Computed values

Formula	Space group	System	Functional	Remark	Result
Al3As2PO12	C2, monoclinic	-	PBE	-	volume 14.3 Å³/atom
CoCu3	C2/c	(001) surface, 5.3 Å film	PBE	-	net moment 0.40 μB/atom
Pt-Mn compound PtMn	P4/mmm, tetragonal	-	LDA	not the ground state	net moment 2.15 μB/atom
copper aluminum ditelluride(110) surface	I-42d, tetragonal	4.2 Å slab	PBEsol	-	surface energy 0.37 J/m2
Sc2In2GaN5	Cm	C substituting for N (site 4 of 5), 1 in 15	SevenNet-0 (machine-learned potential)	-	substitution energy 1.62 eV
Ru-Co compound Ru4Co3	R-3m, rhombohedral	(11-20) slab, 6.5 Å slab	r2SCAN	-	net moment 0.88 μB/atom
ordered PbS0.6Se0.4	R-3m, rhombohedral	-	PBEsol	-	volume 26.8 Å³/atom
PtNiGeSi	-	(110)-oriented slab, ~7 Å thick ({110} of the parent tetragonal lattice)	PBE	doubtful	density of states within about 0.2 eV of the Fermi level 0.305 states/eV per atom